Calculated properties

bare Mo(110) versus amorphous Si3N4 with 4.3 NH2 and 4.3 NH per nm², initial uptake of bis(acetylacetonato)dioxomolybdenum after the inhibitor (dimethylamino)trimethylsilane (100 Pa; a full layer wherever it stays), precursor gas at 10 Pa
functional: transition-state theory on optB88-vdW//r2SCAN+rVV10 (no better than guessing on published processes)
remark: r2SCAN+rVV10 missed its lab check on sticking probabilities; first steps on ideal surfaces, not a film's selectivity; one patch of a glass that a learned potential made; the slab has a lower form; this approach missed its lab check on selectivity; uptake on Mo(110) may be too high; uptake on Si3N4 may be too low
orders of magnitude by which uptake on Mo(110) is faster than on Si3N4 at 150 °C: 0.1
orders of magnitude by which uptake on Mo(110) is faster than on Si3N4 at 250 °C: 0.8
orders of magnitude by which uptake on Mo(110) is faster than on Si3N4 at 350 °C: 1.7